FeLiAs [P4/nmm], Li-site Ga (GaLi), 25% Ga
functional: DFT-PBEsol
unit cell dimension a: 3.822 angstrom
lattice parameter c: 5.752 angstrom
average nearest-neighbor distance at the 9-coordinate dopant site: 2.658 angstrom
change in average atomic volume: -0.523 %

Heusler SnCo2Zr(110) [Fm-3m], 6.6 Å film
functional: r2SCAN+rVV10
calculated band-gap energy: 0.00 eV